Al16Hf7PO39N [P1] was studied in r2SCAN0, where its D_calc equals 5.61 g/cm3 and its ΔE vs. competing phases equals 141 meV per atom.

Within r²SCAN, Ru2Co2Tb2CaSrSi4 [P222_1, #17] is found to have a D_calc of 6.03 g/cm3 and an electronic DOS g(EF) of 0.533 per eV per atom.

Pt6YO8 [Pm-3, #200] was studied in r²SCAN, where its D_calc equals 12.17 g/cm3, its atomisation energy per atom equals 5.15 eV/atom and its electronic DOS g(EF) equals 0.23 per eV per atom.

MoVC [P31m, #157] was studied in r²SCAN, where its D_calc equals 7.58 g/cm3, its ΔE vs. competing phases equals 50 meV per atom, its atomisation energy per atom equals 6.35 eV/atom and its electronic DOS g(EF) equals 0.59 per eV per atom.

Within GGA-PBEsol, HfBeN2 [P3m1, #156] is found to have a D_calc of 8.73 g/cm3 and a ΔE vs. competing phases of 147 meV per atom.

Within r2SCAN+rVV10, Hf6Ge7Se7 [I4/mmm, #139] is found to have a D_calc of 9.24 g/cm3, a ΔE vs. competing phases of 84 meV per atom, an atomisation energy per atom of 5.33 eV/atom and an electronic DOS g(EF) of 0.16 per eV per atom.

Within r²SCAN, CuRh7Ge8 [Pm, #6] is found to have a D_calc of 9.34 g/cm3, a ΔE vs. competing phases of 7 meV per atom, an atomisation energy per atom of 5.05 eV/atom and an electronic DOS g(EF) of 0.28 per eV per atom.

2H-niobium diselenide was studied in r2SCAN+rVV10, where its D_calc equals 6.22 g/cm3, its ΔE vs. competing phases equals -48 meV per atom, its atomisation energy per atom equals 5.07 eV/atom and its electronic DOS g(EF) equals 0.33 per eV per atom. When it is measured, the density is 6.25 g/cm³.

brannerite-type MgV2O6 [C2/m] was studied in r2SCAN+U+rVV10, where its D_calc equals 3.77 g/cm3 and its ΔE vs. competing phases equals -9 meV per atom.

Within r²SCAN, Cu2Sb-type MnAlGe [P4/nmm] is found to have a D_calc of 5.77 g/cm3, a ΔE vs. competing phases of 19 meV per atom, an atomisation energy per atom of 3.76 eV/atom and an electronic DOS g(EF) of 0.31 per eV per atom. As measured, it has a density of 5.65 g/cm³ (tetragonal).

Ta2CSe2 [P-3m1] was studied in r²SCAN, where its D_calc equals 9.86 g/cm3, its ΔE vs. competing phases equals -65 meV per atom, its atomisation energy per atom equals 6.62 eV/atom and its electronic DOS g(EF) equals 0.17 per eV per atom.

Within r²SCAN, Mn4SiB4 [Immm, #71] is found to have a D_calc of 6.20 g/cm3, a ΔE vs. competing phases of 71 meV per atom, an atomisation energy per atom of 5.05 eV/atom and an electronic DOS g(EF) of 0.23 per eV per atom.

ordered CdTe0.5Se0.5 [I-42d, #122] was studied in r2SCAN+rVV10, where its D_calc equals 5.71 g/cm3, its ΔE vs. competing phases equals 7 meV per atom and its atomisation energy per atom equals 2.57 eV/atom.

BaCo2P2 [I4/mmm] (no spin) was studied in r²SCAN, where its D_calc equals 6.00 g/cm3, its atomisation energy per atom equals 4.49 eV/atom and its electronic DOS g(EF) equals 0.991 per eV per atom.

Within r2SCAN+U, Fe2RhBO6 [P212121] is found to have a D_calc of 5.51 g/cm3.

La2ZrBe4 [R-3m] was studied in r2SCAN+rVV10, where its D_calc equals 5.34 g/cm3, its ΔE vs. competing phases equals 108 meV per atom, its atomisation energy per atom equals 4.36 eV/atom and its electronic DOS g(EF) equals 0.21 per eV per atom.